crystal, symmetry, system, functional, remark, Y 3d core-level shift relative to the same site in the perfect crystal [eV], Y 3d XPS chemical shift vs. the mean of all yttrium sites in the defect-free crystal [eV]
cubic Y₂O₃, "Ia-3, cubic", "Zn_Y, charge -1, on the Y site with 6 O at 2.28 Å, atom: Y with 6 O at 2.23 to 2.34 Å, 3.4 Å from the defect", PBEsol ΔSCF on r²SCAN geometries, "such values missed their lab check, which had only other elements", -0.35, -0.38